Computed values

Crystal  System  Method  Remark  Ti 2p3/2 binding energy (referenced to the vacuum level of the adsorbate-free surface, calibrated to one measured line) [eV]
hydroxylated anatase TiO2(001), with 4.7 terminal OH per nm²  surface Ti atom (bonded to 5 O, and to F of the adsorbate; 1.6 Å below the adsorbate-free surface's top heavy atom; one of 2 alike) beside reacted XeF2 (split into Xe (with no bond to the surface) and 2 × F (on Ti)), coverage 0.78 per nm²  HSE06 ΔSCF on r2SCAN+rVV10 geometries  its lab check passed, but had no case like this; the real surface's full reconstruction is left out; its calibration, in a metal, may not carry over; other products may be lower; less sure for a transition metal in a compound  463.79